Calculated properties

Ag₃Zn₁₃ [Amm2, orthorhombic] was studied in DFT (r2SCAN), where its reflectance at 450 nm equals 83 %, its reflectance at 550 nm equals 87 %, its reflectance at 633 nm equals 88 % and its reflectance at 650 nm equals 88 %. La₂Pd₃PtGe₄ [P4̄m2, tetragonal] was studied in DFT (r2SCAN), where its reflectance at 450 nm equals 40 %, its reflectance at 550 nm equals 48 %, its reflectance at 633 nm equals 51 % and its reflectance at 650 nm equals 53 %. Within DFT (r2SCAN), MgIrIn₄ [Pmma, orthorhombic] is found to have a reflectance at 450 nm of 63 %, a reflectance at 550 nm of 62 %, a reflectance at 633 nm of 61 % and a reflectance at 650 nm of 61 %. Cu2Al5 [C2/c] was studied in DFT (r2SCAN), where its reflectance at 450 nm equals 79 %, its reflectance at 550 nm equals 75 %, its reflectance at 633 nm equals 75 % and its reflectance at 650 nm equals 75 %. ZnSnSb2 [P-4m2] was studied in r2SCAN+rVV10, where its reflectance at 450 nm equals 46 %, its reflectance at 550 nm equals 40 %, its reflectance at 633 nm equals 39 % and its reflectance at 650 nm equals 39 %. LaYAg₂Sb₄ [P4mm, tetragonal] was studied in r2SCAN+rVV10, where its reflectance at 450 nm equals 47 %, its reflectance at 550 nm equals 45 %, its reflectance at 633 nm equals 45 % and its reflectance at 650 nm equals 45 %. Within DFT (r2SCAN), TaAlGe [C2/c, monoclinic] is found to have a reflectance at 450 nm of 45 %, a reflectance at 550 nm of 49 %, a reflectance at 633 nm of 50 % and a reflectance at 650 nm of 50 %. Within r2SCAN+rVV10, Ca₂LaZn₂Si₂ [R3̄m, rhombohedral] is found to have a reflectance at 450 nm of 43 %, a reflectance at 550 nm of 46 %, a reflectance at 633 nm of 48 % and a reflectance at 650 nm of 48 %. Within DFT (r2SCAN), La₃YAu₄ [P4/mmm, tetragonal] is found to have a reflectance at 450 nm of 45 %, a reflectance at 550 nm of 66 %, a reflectance at 633 nm of 56 % and a reflectance at 650 nm of 56 %. Sr₇Al₁₃ [P3̄m1, trigonal] was studied in DFT (r2SCAN), where its reflectance at 450 nm equals 58 %, its reflectance at 550 nm equals 56 %, its reflectance at 633 nm equals 54 % and its reflectance at 650 nm equals 55 %. Within DFT (r2SCAN), Sc₃Ag₄Zn₄ [Immm, orthorhombic] is found to have a reflectance at 450 nm of 47 %, a reflectance at 550 nm of 55 %, a reflectance at 633 nm of 63 % and a reflectance at 650 nm of 65 %. BaGa₂Al₂ [P4/nmm, tetragonal] was studied in DFT (r2SCAN), where its reflectance at 450 nm equals 63 %, its reflectance at 550 nm equals 59 %, its reflectance at 633 nm equals 56 % and its reflectance at 650 nm equals 55 %. α-Sn [Fd-3m] was studied in DFT (r2SCAN), where its reflectance at 450 nm equals 46 %, its reflectance at 550 nm equals 42 %, its reflectance at 633 nm equals 43 % and its reflectance at 650 nm equals 43 %. CuGaTiSe₃ [Cmcm, orthorhombic] was studied in DFT (r2SCAN), where its reflectance at 450 nm equals 38 %, its reflectance at 550 nm equals 45 %, its reflectance at 633 nm equals 45 % and its reflectance at 650 nm equals 45 %. ordered W₀.₅Mo₀.₅C [Pmm2, orthorhombic] was studied in DFT (r2SCAN), where its reflectance at 450 nm equals 51 %, its reflectance at 550 nm equals 47 %, its reflectance at 633 nm equals 45 % and its reflectance at 650 nm equals 45 %. La8As4P3S [R-3m] was studied in r2SCAN+rVV10, where its reflectance at 450 nm equals 30 %, its reflectance at 550 nm equals 30 %, its reflectance at 633 nm equals 33 % and its reflectance at 650 nm equals 33 %.